When CaGeS$_{2}$ [P2$_{1}$/m, monoclinic] is calculated with HSE06 hybrid DFT, the calculated bandgap is 1.49 eV.
We ran r2SCAN meta-GGA on GaRuCu$_{2}$ [P4/mmm, tetragonal] and found that its real relative permittivity (n² − k²) at 633 nm is -0.35 and its imaginary dielectric function ε$_{2}$(633 nm) is 24.
We ran r2SCAN meta-GGA on AuNi$_{3}$La$_{4}$ [Pmm2, orthorhombic] and found that its unscreened Drude plasma frequency ħω_p is 4.00 eV, its lowest principal unscreened plasma frequency is 3.28 eV, its lowest plasmon frequency is 11.47 eV, its plasmonic FOM (−Re ε/Im ε) at 633 nm is 0.10, its solar absorptance of an opaque sample is 41 % and its luminous transmittance of a 10 nm thick film is 24 %.
We ran r²SCAN+U+rVV10 on CuPb$_{2}$Cs$_{3}$Cl$_{9}$ [C2/m, monoclinic] and found that its d$_{NN}$(Cu–Cl) is 2.32 angstrom, its d$_{NN}$(Pb–Cl) is 2.74 angstrom and its d$_{NN}$(Cs–Cl) is 3.64 angstrom.
When Al$_{2}$Tc$_{2}$LaB [P4/mmm, tetragonal] is calculated with r2SCAN meta-GGA, the mean Bader atomic volume of lanthanum is 22.0 Å^3, the mean Bader atomic volume of technetium is 22.5 Å^3, the mean Bader atomic volume of aluminum is 13.4 Å^3 and the mean Bader atomic volume of boron is 10.3 Å^3.
We ran HSE06 hybrid DFT on Ga(SH)S [Pna21] and found that its calculated bandgap is 3.79 eV.
We ran r2SCAN meta-GGA on Fe$_{4}$HfP$_{2}$ [P4$_{2}$/mnm, tetragonal] and found that its atomic volume is 12.7 Å3/atom.
We ran r2SCAN meta-GGA on GaCu$_{8}$ [I4/mmm, tetragonal] and found that its interband contribution to ε$_{2}$ at 0.5 eV is 79, its interband contribution to ε$_{2}$ at 0.75 eV is 26, its interband contribution to ε$_{2}$ at 1 eV is 11, its interband contribution to ε$_{2}$ at 1.25 eV is 6.4, its interband contribution to ε$_{2}$ at 1.5 eV is 3.6 and its interband contribution to ε$_{2}$ at 2 eV is 4.4.
When Sn$_{2}$RhLa$_{5}$ [Pbam, orthorhombic] is calculated with r2SCAN meta-GGA, the mean net atomic charge of La from Bader analysis is 1.17 e, the mean net atomic charge of Rh from Bader analysis is -2.05 e and the mean net atomic charge of Sn from Bader analysis is -1.91 e.
In the lab, GeS2 (amorphous, glass) shows an optical gap of 3.2 eV (approximate). We ran GW (G0W0 from r²SCAN) on orthorhombic GeS2 [Fdd2] and found that its calculated bandgap is 4.15 eV.
We ran r²SCAN+rVV10 on CsAgTiCl6 [P312] and found that its d$_{NN}$(Ti–Cl) is 2.35 angstrom, its d$_{NN}$(Ag–Cl) is 2.72 angstrom and its d$_{NN}$(Cs–Cl) is 3.42 angstrom.
We ran r²SCAN+U on V$_{4}$HgO$_{10}$ [C2/m, monoclinic] and found that its d ln M/d ln V is 0.19 and its modulus of hydrostatic compression is 49.9 GPa.
When Al$_{4}$In$_{3}$ZnBa$_{2}$ [P$\bar{4}$m2, tetragonal] is calculated with r2SCAN meta-GGA, the formation energy from the elements is -0.34 eV/atom.
Experiment gives Li3BP2O8 (P-1) a density of 2.637 g/cm³ (triclinic, X-ray density). When Li$_{3}$BP$_{2}$O$_{8}$ [P$\bar{1}$, triclinic] is calculated with r2SCAN meta-GGA, the shear modulus G is 36.6 GPa, the elastic modulus (E) is 93.6 GPa, the Poisson's ratio (μ) is 0.28, the density ρ is 2.64 g/cc, the modulus of hydrostatic compression is 65.3 GPa and the universal elastic anisotropy index is 2.0.
When BaB$_{2}$S$_{4}$ [P2$_{1}$/c, monoclinic] is calculated with r2SCAN meta-GGA, the hole effective mass at 2 degrees from the crystallographic c direction is 0.70 mₑ, the m$_{h}$ at 2° to the (100) plane normal is 5.1 mₑ and the effective mass of holes in the b direction is 19 mₑ.
When Cd$_{5}$Ac [P6/mmm, hexagonal] is calculated with r2SCAN meta-GGA, the mean net atomic charge of Ac from Bader analysis is 1.56 e and the mean net atomic charge of Cd from Bader analysis is -0.31 e.
We ran r2SCAN meta-GGA on AuRh$_{3}$La$_{2}$Sb$_{4}$ [P$\bar{4}$m2, tetragonal] and found that its mean Bader atomic volume of lanthanum is 22.9 Å^3, its mean Bader atomic volume of rhodium is 21.2 Å^3, its mean Bader atomic volume of gold is 23.3 Å^3 and its mean Bader atomic volume of antimony is 22.9 Å^3.
When K9BiP4S16 [P21212] is calculated with HSE06 hybrid DFT, the calculated bandgap is 2.89 eV.
When Au$_{5}$RhZr$_{6}$ [C2/m, monoclinic] is calculated with r2SCAN meta-GGA, the mean net atomic charge of Zr from Bader analysis is 1.51 e, the mean net atomic charge of Rh from Bader analysis is -1.53 e and the mean net atomic charge of Au from Bader analysis is -1.50 e.
When ZrTe$_{3}$ [Cmcm, orthorhombic] is calculated with r²SCAN+rVV10, the mean Bader atomic volume of zirconium is 15.0 Å^3 and the mean Bader atomic volume of tellurium is 35.0 Å^3.
We ran r2SCAN meta-GGA on Be$_{13}$Eu [Fm$\bar{3}$c, cubic] and found that its europium 5d density of states at the Fermi energy per eV per europium atom is 0.44 and its europium 4f density of states at the Fermi energy per eV per europium atom is 1.37.
When LaPd3Bi3 [P63/m] is calculated with r²SCAN+rVV10, the principal component of the electric field gradient at the lanthanum site is -3.54 ×10²¹ V/m², the electric field gradient asymmetry η at the lanthanum nucleus is 0.00, the La NQCC (absolute value) is 17.6 MHz, the max. NQR freq. (La) is 3.78 MHz, the principal component of the electric field gradient at the palladium site is 8.97 ×10²¹ V/m² and the electric field gradient asymmetry η at the palladium nucleus is 0.30.
We ran r²SCAN+U on V$_{2}$LiK$_{3}$F$_{9}$ [C2/m, monoclinic] and found that its net magnetic moment μ is 0.00 μB per atom.
When full-Heusler TiFe$_{2}$Ge is calculated with r2SCAN meta-GGA, the convex hull distance ΔE$_{hull}$ is 95 meV/atom, the E$_{coh}$ per atom is 4.76 eV/atom and the density ρ is 8.18 g/cc.
When LiCmCl$_{4}$ [I4$_{1}$/a, tetragonal] is calculated with r2SCAN meta-GGA, the depth of the opposite-spin VBM below the overall VBM is 0.15 eV and the fully spin-polarised energy range at the bottom of the conduction band is 1.23 eV.
When InScY$_{2}$ [P4/mmm, tetragonal] is calculated with r2SCAN meta-GGA, the net magnetic moment μ is 0.45 μB per atom.
When CuCmOS [P4/nmm, tetragonal] is calculated with r2SCAN meta-GGA, the Cm spin moment magnitude (with SOC) is 6.14 μ_B.
We ran HSE06 hybrid DFT on Cu2CoSnSe4 [I-4] and found that its calculated bandgap is 1.08 eV.
When InBa$_{2}$GeSe$_{5}$ [Cmc2$_{1}$, orthorhombic] is calculated with r²SCAN+rVV10, the formation energy from the elements is -1.32 eV/atom.
We ran r2SCAN meta-GGA on CoNiZn2 [Cmmm] and found that its local magnetic moment on Co is 1.53 μ_B and its local magnetic moment on Ni is -0.16 μ_B.
We ran r2SCAN meta-GGA on SrSnS2F [P4/nmm] and found that its shear modulus G is 24.2 GPa, its elastic modulus (E) is 63.1 GPa, its Poisson's ratio (μ) is 0.30, its density ρ is 4.50 g/cc, its modulus of hydrostatic compression is 49.7 GPa and its universal elastic anisotropy index is 1.6.
We ran r²SCAN+U+rVV10 on SnCrInF$_{6}$ [P3m1, trigonal] and found that its atomic volume is 15.5 Å3/atom.